{"formula": "Pd-Cu-Bi compound Pd9CuBi2", "sg": "P4/mmm, no. 123", "case": "Sb_Bi, substituted fraction x = 1/4", "xc": "HSE", "substitution energy [eV]": -0.55}
{"formula": "CaSn3S4", "sg": "Cmmm", "case": "As substituting for S (next to 2 Ca and 4 Sn), 1 in 16", "xc": "GGA-PBEsol", "substitution energy [eV]": 1.43}
{"formula": "MoVS3Se", "sg": "Pmm2", "case": "P substituting for S (site 2 of 3), 1 in 12", "xc": "SevenNet-l3i5 (machine-learned potential)", "remark": "doubtful: it includes the strain energy of another functional's geometry", "substitution energy [eV]": 1.53}
{"formula": "magnesium boron nitride", "sg": "P4/mmm, no. 123", "case": "Ni_B, substituted fraction x = 1/4", "xc": "PET-OMat-S (machine-learned potential)", "substitution energy [eV]": 3.26}